Formula & Symmetry & Theory & Result \\
\hline
C$_{10}$H$_{16}$ClNO$_4$ & P2$_1$/m & r²SCAN+rVV10 & electron density-of-states effective mass 6.3 m0; conduction band effective density of states N$_c$ at 300 K 4e+20 cm^-3; splitting between the lowest and second-lowest conduction bands 0.00 eV; valence-band hole effective mass 2.9 m0; m$_h$* (DOS) 8.7 m0; N$_V$ (300 K) 6.5e+20 cm^-3 \\
α-trisodium phosphate & P$\bar{4}$2$_1$c & r2SCAN & electron density-of-states effective mass 0.52 m0; conduction band effective density of states N$_c$ at 300 K 9.3e+18 cm^-3; splitting between the lowest and second-lowest conduction bands 1.12 eV; valence-band hole effective mass 29 m0; m$_h$* (DOS) 24 m0; N$_V$ (300 K) 3e+21 cm^-3 \\
Rb$_3$AcU$_2$O$_9$ & P$\bar{3}$m1 & r2SCAN & electron density-of-states effective mass 25 m0; conduction band effective density of states N$_c$ at 300 K 3.2e+21 cm^-3; splitting between the lowest and second-lowest conduction bands 0.00 eV; valence-band hole effective mass 1.0 m0; m$_h$* (DOS) 2.5 m0; N$_V$ (300 K) 1e+20 cm^-3 \\
Cs$_3$RbTc$_2$O$_8$ & C2/m & r2SCAN & electron density-of-states effective mass 1.9 m0; conduction band effective density of states N$_c$ at 300 K 6.5e+19 cm^-3; CB1–CB2 separation within the CBM spin channel 0.04 eV; absolute energy difference between the majority- and minority-spin conduction band edges 0.40 eV; valence-band hole effective mass 10 m0; m$_h$* (DOS) 5.8 m0 \\